Computed values

r²SCAN+rVV10 run on Gd2SBr2 in R-3m finished: net magnetic moment μ = 0.00 Bohr magnetons per atom
DFT-HSE06 run on NaBi₄Cu₃W₈O₃₂ in #2 finished: net magnetic moment μ = 0.00 Bohr magnetons per atom
DFT-r2SCAN run on CaTe₃ in #113 finished: net magnetic moment μ = 0.00 Bohr magnetons per atom
DFT-r2SCAN run on HoNiGe₃ in #65 (remark: 4f moments left out) finished: net magnetic moment μ = 0.00 Bohr magnetons per atom
DFT-r2SCAN run on In₂₄GeSi₂₃O₇₂ in #149 finished: net magnetic moment μ = 0.00 Bohr magnetons per atom
DFT-r2SCAN run on HgGa₄As₄Se in #160 finished: net magnetic moment μ = 0.00 Bohr magnetons per atom
DFT-r2SCAN run on UCoNi in #74 finished: net magnetic moment μ = 0.00 Bohr magnetons per atom
r²SCANh run on Cu16Hg7SnGe8S32 in Cm finished: net magnetic moment μ = 0.00 Bohr magnetons per atom
r²SCAN+rVV10 run on MnHg₈As₇P₈ in #8 (remark: the magnetic order is undecided) finished: net magnetic moment μ = 0.20 Bohr magnetons per atom
r²SCAN+rVV10 run on BaMg₁₂ in #139 finished: net magnetic moment μ = 0.00 Bohr magnetons per atom
DFT-HSE06 run on luzonite Ga₃AlAs₄ in #215 finished: net magnetic moment μ = 0.00 Bohr magnetons per atom
DFT-HSE06 run on La₃YSc₄O₁₂ in #6 finished: net magnetic moment μ = 0.00 Bohr magnetons per atom
r²SCAN+rVV10 run on EuMgPd in #62 (remark: the magnetic order is undecided) finished: net magnetic moment μ = 2.37 Bohr magnetons per atom
r²SCAN+rVV10 run on Sc₈Te in #189 finished: net magnetic moment μ = 0.00 Bohr magnetons per atom
DFT-r2SCAN run on LaRhGe in #129 finished: net magnetic moment μ = 0.00 Bohr magnetons per atom
r²SCAN+rVV10 run on KMgSb in #194 finished: net magnetic moment μ = 0.00 Bohr magnetons per atom